At the r²SCAN+rVV10 level, SnGeO2F4 (space group P-1) shows a ΔHf of -2.33 eV per atom.

According to r2SCAN, La4CuSb4 (space group I-42m) has a mass density of 6.40 g/cm^3, an energy relative to competing phases of 41 meV per atom, an atomisation energy per atom of 4.63 eV per atom and a Fermi-level density of states of 0.27 per eV per atom.

According to r²SCAN+rVV10, the (112) surface of CuAu-ordered CuGaS2 (space group P-4m2) has a surface energy of 0.70 J m⁻².

According to r2SCAN, TmCo2Si2 (space group I4/mmm) has a shear modulus of 111 GPa and an E of 272 GPa.